Calculated properties

DFT (PBE) predicts that YTaO4 [C2/m] (-3% uniaxial strain along [100]) has a longest center-to-vertex distance in the Ta coordination polyhedron of 2.269 Å and a ⟨ε⊥⟩ of 0.950 %.
DFT (PBEsol) predicts that ScTaH2 [Pmmm] (+1.5% isotropic strain within the (001) plane) has a longest center-to-vertex distance in the Ta coordination polyhedron of 1.907 Å and a strain component in the direction normal to (001) of -1.329 %.
DFT (PBEsol) gives tantalum(V) oxide [Cmmm] (uniaxial strain ε = -1.5% along [010]) a longest center-to-vertex distance in the Ta coordination polyhedron of 2.167 Å and a ⟨ε⊥⟩ of 0.425 %.
DFT (PBEsol) predicts that ZrTaNb2N4 [Pmm2] (+2.4% isotropic strain within the (001) plane) has a longest center-to-vertex distance in the Ta coordination polyhedron of 2.233 Å and a strain component in the direction normal to (001) of -1.507 %.
DFT (PBEsol) predicts that TaNbO5 [P2/m] (-1.5% isotropic strain within the (100) plane) has a longest center-to-vertex distance in the Ta coordination polyhedron of 2.053 Å and a strain component in the direction normal to (100) of -0.027 %.
DFT (r2SCAN) gives Ta2MoCN2 [Amm2] a longest center-to-vertex distance in the Ta coordination polyhedron of 2.176 Å.
DFT (r2SCAN) predicts that Ti2TaVSi4 [Pmmm] (uniaxial strain ε = -1.5% along [010]) has a longest center-to-vertex distance in the Ta coordination polyhedron of 2.894 Å and a ⟨ε⊥⟩ of 0.337 %.
DFT (PBE) predicts that TaVO4 [Cmmm] (+0.8% isotropic strain within the (001) plane) has a longest center-to-vertex distance in the Ta coordination polyhedron of 2.011 Å and a strain component in the direction normal to (001) of -0.512 %.
DFT (r2SCAN) gives TaVCN [Pmm2] (+0.75% uniaxial strain along [100]) a longest center-to-vertex distance in the Ta coordination polyhedron of 2.246 Å and a ⟨ε⊥⟩ of -0.123 %.
DFT (PBE) gives TiTaSi4 [F222] (uniaxial strain ε = -2.4% along [100]) a longest center-to-vertex distance in the Ta coordination polyhedron of 2.835 Å and a ⟨ε⊥⟩ of 0.400 %.
DFT (r2SCAN) predicts that ScPb2TaO6 [Pmm2] (uniaxial strain ε = -1% along [100]) has a longest center-to-vertex distance in the Ta coordination polyhedron of 2.012 Å and a ⟨ε⊥⟩ of 0.412 %.
DFT (PBEsol) gives HfTa3 [Cmmm] a longest center-to-vertex distance in the Ta coordination polyhedron of 3.420 Å.
DFT (PBEsol) gives TiTaAl4 [Imma] (+2.4% isotropic strain within the (100) plane) a longest center-to-vertex distance in the Ta coordination polyhedron of 3.107 Å and a strain component in the direction normal to (100) of -1.811 %.
DFT (r2SCAN) gives TaW [Cmme] (+0.5% isotropic strain within the (100) plane) a longest center-to-vertex distance in the Ta coordination polyhedron of 3.331 Å and a strain component in the direction normal to (100) of -0.505 %.
DFT (PBEsol) gives TaTiRu2Rh2Co2 [Pmmm] (-1.2% isotropic strain within the (001) plane) a longest center-to-vertex distance in the Ta coordination polyhedron of 2.685 Å and a strain component in the direction normal to (001) of 1.318 %.
DFT (r2SCAN) gives Ta4WTi2C7 [Cm] (-0.8% isotropic strain within the (001) plane) a longest center-to-vertex distance in the Ta coordination polyhedron of 2.241 Å and a strain component in the direction normal to (001) of 0.478 %.